DFT results

r2SCAN ΔSCF on r2SCAN+rVV10 geometries gives a Cl atom (in BCl3HHfO2; bonded to Hf; one of 3 alike) of the adsorbed product of the step B-O-H* + HfCl4 → B-O-HfCl3* + HCl (earlier: BCl3 binds at O-H and loses Cl as HCl, then H2O replaces the grafted group's Cl with OH, releasing HCl (twice)) on (101) face of alpha-cristobalite SiO<sub>2</sub> carrying 4.9 hydroxyls per square nanometre as single silanols (adsorption density 0.61 nm⁻²) (remark: not checked against measurements; the product may have lower forms) a Cl 2p3/2 XPS chemical shift referenced to the Cl atom bonded to Hf in the free HfCl<sub>4</sub> molecule of -1.69 eV, an initial-state contribution to the Cl 2p3/2 core-level shift relative to Cl bonded to Hf in gas-phase HfCl<sub>4</sub> of -1.15 eV and a Cl 2p3/2 core-level shift minus its initial-state part, relative to Cl bonded to Hf in gas-phase HfCl<sub>4</sub> of -0.54 eV.
r2SCAN meta-GGA predicts that an O atom (bonded to 3 In and 1 Ga; to 2 In and 1 Ga without the defect; 2.28 Å from the defect) at interstitial H (charge -1; as H on metal; nearest metals In at 1.8 Å, Ga at 1.9 Å, In at 2.8 Å, In at 3.0 Å and In at 3.2 Å) in amorphous In-Ga-Zn oxide (In:Ga:Zn = 3:1:1) (remark: not checked against measurements; a learned potential made the glass; usually not the lowest form at this charge; without the cell's charged background, about 0.2 eV higher per unit of positive charge; with the core hole its sign may differ) has a ΔE<sub>B</sub>(O 1s, initial state) with respect to the pristine-film O average of 0.03 eV and an initial-state ΔBE(O 1s) vs. the same atom without the defect of -0.24 eV.
DFT (PBEsol) gives a pseudomorphic double layer of gold on the (0001) surface of ruthenium (remark: the added element's arrangement is assumed) a WF of 5.36 eV.
RPBE//r2SCAN+rVV10 predicts that the reaction 1/2 O2(g) → O(surface) on O-adsorbed Cu(111) (θ = 4.6 O/nm², initially adsorbate-free surface) (A = 0.66 nm² per surface cell) (remark: r2SCAN+rVV10 missed its lab check) has an avg. reaction energy, zero to current coverage of -1.18 eV and a mean reaction energy between 1.5 nm⁻² and this coverage of -1.19 eV.
HSE06-D3(BJ)//r2SCAN+rVV10 gives the reaction GeH2(g) + Cl* → GeH2Cl* (insertion in a surface bond) at a surface Si atom that is rebonded to a step on Si(001)-(2×1)-Cl surface with SB steps (rebonded) (lateral cell area of 4.73 nm²) (remark: not checked against measurements) an adsorption energy before reaction, E(adsorbed) − E(separated) of -1.41 eV and a reaction energy ΔE, separated reactants → product of -2.07 eV.
rev-vdW-DF2 gives the reaction CH2NH2* → CH2NH* + H* on Mo(321) (remark: this method missed its lab check) a forward activation barrier from the adsorbed reactant of 0.95 eV.
r2SCAN meta-GGA gives a Ga atom (bonded to 4 O at 1.81 to 1.90 Å) in amorphous InGaZnO4 (cooled at 3 K/ps) (defect-free, quenched sample 4) (remark: such values missed their lab check; a learned potential made the glass; the sign means little, as η is near 1) a ⁷¹Ga quadrupole coupling constant (C_Q) of -25.0 MHz and a η<sub>Q</sub> of 0.96.
rev-vdW-DF2 gives the reaction HCN* → CN* + H* on Si-terminated hexagonal MoSi2(10-11) (remark: this method missed its lab check; the surface itself rearranges; no saddle, as the path falls straight to the products) an E<sub>a</sub> along the proposed path (from the adsorbed reactant) of 1.31 eV and a maximum energy along the proposed reaction path, relative to the gas-phase reactant of -0.78 eV.
HSE06 on r2SCAN geometries gives an O atom (neighbours Ga at 1.84 Å (which has 4 O), Zn at 2.05 Å (4 O), Ga at 2.06 Å (5 O), Ga at 2.29 Å (5 O); 2.44 Å from the defect) at interstitial H (charge 0; as H on metal; nearest metals Zn at 1.8 Å, Ga at 2.6 Å, Ga at 2.7 Å, Ga at 2.8 Å and Ga at 2.9 Å) in a-Ga-Zn-O (cation ratio Ga:Zn = 1:1) (remark: a learned potential made the glass; this form is never the stable one in HSE06) a one-third of the trace of the ¹⁷O hyperfine tensor of -34.5 MHz, a smallest-magnitude ¹⁷O A-tensor principal component of -14.8 MHz, a principal ¹⁷O hyperfine coupling constant of intermediate magnitude of -14.8 MHz and a ¹⁷O hyperfine principal value (largest in magnitude) of -73.9 MHz.
DD-r2SCAN predicts that oxygen-site tellurium in monoclinic Ga<sub>2</sub>O<sub>3</sub> (O site, CN = 3 (Ga), d<sub>avg</sub> = 1.91 Å, M = 0 μB (q = +2), 1 μB (q = +1)) (remark: a lower electronic state was found; one charge is never the lowest (negative U); one vibration describes it poorly; such barriers missed their lab check, and real ones can be far lower) has a Marcus-theory energy barrier to electron capture, initial charge +2 of 0.05 eV.
r2SCAN+rVV10 predicts that a shorted capacitor of wurtzite Al0.67Sc0.33N (0001) between Co-ended CoAl(001) electrodes (8 cation planes thick, ordered alloy with zigzag chains of the rarer cation, CsCl-type CoAl strained to fit the film, abrupt single-domain model) (remark: not checked against measurements; sensitive to spin) has a displacement field D in the middle of the film of 94.5 μC cm⁻².
r2SCAN meta-GGA predicts that Bi on Sn's site in Zn2SnO4 (P4122) has a net atomic charge of Bi from Bader analysis, defect charge state +1 of 2.56 e, a net atomic charge of Bi from Bader analysis, defect charge state 0 of 2.18 e and a net atomic charge of Bi from Bader analysis, defect charge state -1 of 1.92 e.
r2SCAN+rVV10 predicts that a surface Ni atom (bonded to 4 Si, and to In of the adsorbate; 0.1 Å below the adsorbate-free surface's top heavy atom; one of 2 alike) beside reacted InMe3 (split into CH3In (on Ni and Si) and 2 × CH3 (on Si)) on clean NiSi(010) (Pnma setting, b the shortest axis) (adsorption density 0.89 nm⁻²) (remark: the thin slab distorts; the surface is metastable, as it has a lower form; other products may be lower) has a shortest Ni-Si bond distance of 2.19 Å, a distance from Ni to its farthest bonded Si neighbor of 2.37 Å and a Ni–In(ads) bond length of 2.77 Å.
r2SCAN meta-GGA gives a Zn atom (neighbours O at 1.94, 1.97 and 1.99 Å; H at 1.70 Å; nearest metal In at 2.97 Å; 1.7 Å from the defect) at an O vacancy holding one H (charge +1; as H on metal; the missing O was bonded to 1 In, 1 Ga and 2 Zn; nearest metals Zn at 1.8 Å, Zn at 2.1 Å, In at 2.5 Å, Ga at 2.9 Å and Zn at 3.4 Å) in amorphous oxide with a metal composition of In:Ga:Zn = 4:2:3 (remark: not checked against measurements; a learned potential made the glass; without the cell's charged background, about 0.2 eV higher per unit of positive charge; with the core hole its sign may differ) a ΔE<sub>B</sub>(Zn 1s, initial state) with respect to the pristine-film Zn average of 0.62 eV and an initial-state ΔBE(Zn 1s) vs. the same atom without the defect of 0.72 eV.
B2GP-PLYP-D3(BJ)//ωB97X-D3(BJ) gives the gas-phase dissociation Sn(iPr)(NMe2)2 → Sn(NMe2)2 + iPr (remark: not checked against measurements) a bond dissociation energy D_0 of 0.58 eV.
binary-encounter-Bethe (BEB) theory on Hartree-Fock orbitals with an ωB97M-V threshold predicts that gaseous Bi(SiH3)2 (name: bis(silyl)bismuth) (remark: not checked against measurements) has a maximum total electron ionization cross section σ<sub>max</sub> of 14.4 Å² and an energy of the electron-impact ionisation cross-section maximum of 53 eV.
PBEsol on HSE06 geometries predicts that a pair made of a hydrogen interstitial defect and an oxygen monovacancy in monoclinic ZrO<sub>2</sub> (P2<sub>1</sub>/c, No. 14) (charge -2, spin 1/2, on the O site with 4 Zr at a mean 2.21 Å, about C1 symmetry, nucleus: Zr with 6 O at 2.08 to 2.27 Å, 3.44 Å from the atom with the most spin) has a Voronoi spin population of the atom of 0.097 electrons.
ωB97M-V//ωB97X-D3(BJ) gives gaseous Mo(CO)4(PH3) (name: tetracarbonyl(phosphine)molybdenum) a Mo 4d character of the orbital vacated on vertical ionization of 70 %, an O 2p character of the orbital vacated on vertical ionization of 16 %, a C 2p character of the orbital vacated on vertical ionization of 9 % and a r<sub>rms</sub> of the orbital vacated on vertical ionisation of 1.8 Å.
one-shot HSE06 on r2SCAN+rVV10 orbitals and geometries gives a free-standing (111) slab of polar orthorhombic (Pca21) HfO<sub>2</sub> with 2 cation layers (polar direction c, 45 Å² surface cell with 1 H⁺ attached to the negative face and 1 OH⁻ to the positive face) (remark: not checked against measurements) a specific surface energy (mean of both faces, relative to the crystal and free H2O at 0 K) of 0.95 J m-2, an energy with respect to the bulk monoclinic (P21/c) phase and isolated H<sub>2</sub>O at 0 K of 738.8 meV per cation, an energy of the uncleaved crystal above the bulk monoclinic phase (space group P21/c) of 71.9 meV per cation and a H<sub>2</sub>O adsorption energy per pair of charges placed on the faces, relative to the clean slab (negative if exothermic) of -1.557 eV.
r2SCAN meta-GGA predicts that fluorine substituting for oxygen in amorphous indium gallium zinc oxide (In:Ga:Zn = 2:3:1) (O site with bonds of 1.86 Å to Ga, 2.05 Å to Zn, and 2.10 and 2.30 Å to In before substitution) (remark: a learned potential made the glass; not checked against measurements; one site in one model) has a reaction energy ΔE for V_O (charge 0) + ½F<sub>2</sub> → filled site (charge +1) with E<sub>F</sub> at the conduction band minimum (negative if favourable) of -4.34 eV and a reaction energy ΔE for V_O (charge +2) + ½F<sub>2</sub> → filled site (charge +1) with E<sub>F</sub> at the conduction band minimum (negative if favourable) of -3.24 eV.
r2SCAN ΔSCF on r2SCAN+rVV10 geometries gives an O atom (bonded to Mo, and to Al of the surface) of intact adsorbed MoOCl4 on clean NiAl(110) (adsorption density 1.08 nm⁻²) (remark: its lab check passed, but had no case like this; may be in another magnetic state; at best metastable, as a reacted form is lower) an O 1s binding energy (referenced to the Fermi level, calibrated to one measured line) of 529.41 eV.
ωB97M-V//ωB97X-D3(BJ) gives the gas-phase dissociative electron attachment e⁻ + InH3(NHMe2) → InH2(NHMe2) + H⁻ (remark: not checked against measurements) a thermochemical threshold at 0 K of 2.44 eV.
PBE0-D3(BJ) on r2SCAN+rVV10 geometries gives the reaction Ta-O + H2 → Ta-H + H-O of one molecule with one Ta-O bond in amorphous Ta<sub>2</sub>O<sub>5</sub> network (a single typical 2.05 Å bond between the attacked Ta (bound to 6 O) and the leaving O (bound to 3 Ta, angles to the bond 108° and 124°)) (remark: not checked against measurements; a learned potential made the glass; the search is unsure in glasses with a metal) a pre-reactive complex energy relative to the separated reactants (free molecule and empty glass) of 0.49 eV.
scalar-relativistic PBE0 gives the bromine–rhodium neutral-atom pair in isolation (ΔE = E<sub>pair</sub> − ΣE_atom, lowest electronic state identified) (remark: not checked against measurements) an energy relative to the separated atoms at R = 0.3 Å of 9661.8 eV, an energy relative to the separated atoms at R = 0.45 Å of 3264.1 eV, an energy relative to the separated atoms at R = 0.5 Å of 2321.0 eV, an energy relative to the separated atoms at R = 0.6 Å of 1263.0 eV, an energy relative to the separated atoms at R = 0.7 Å of 748.0 eV and an energy relative to the separated atoms at R = 0.8 Å of 462.3 eV.